Computed values

We ran DFT-r2SCAN on titanium platinum silicide (Ti2PtSi2) (space group C2/m, No. 12) and found that its real relative permittivity (n² − k²) at 633 nm is 2.6 and its imaginary part of the dielectric function at 633 nm is 21.

When palladium tin boride (Pd4SnB) (space group Cmc2_1, No. 36) is calculated with DFT-r2SCAN, the real relative permittivity (n² − k²) at 633 nm is -5.4 and the imaginary part of the dielectric function at 633 nm is 15.

We ran DFT-r2SCAN on zirconium titanium arsenide (Zr3Ti4As4) (space group Immm, No. 71) and found that its real relative permittivity (n² − k²) at 633 nm is 2.4 and its imaginary part of the dielectric function at 633 nm is 19.

When YZnGe2 (space group I4/mmm) is calculated with DFT-r2SCAN, the real relative permittivity (n² − k²) at 633 nm is -0.62 and the imaginary part of the dielectric function at 633 nm is 14.

We ran DFT-r2SCAN on intermetallic SrRhPdAl5 (space group Imm2, No. 44) and found that its real relative permittivity (n² − k²) at 633 nm is -7.3 and its imaginary part of the dielectric function at 633 nm is 12.

We ran DFT-r2SCAN on intermetallic CeZn2Ga2 (space group I4/mmm, No. 139) and found that its real relative permittivity (n² − k²) at 633 nm is 0.64 and its imaginary part of the dielectric function at 633 nm is 26.

We ran DFT-r2SCAN on Cu9Ag (space group Pmmm) and found that its real relative permittivity (n² − k²) at 633 nm is -11 and its imaginary part of the dielectric function at 633 nm is 8.0.

When calcium rhodium germanide (CaRh4Ge2) (space group P4_2/mnm, No. 136) is calculated with DFT-r2SCAN, the real relative permittivity (n² − k²) at 633 nm is 2.4 and the imaginary part of the dielectric function at 633 nm is 27.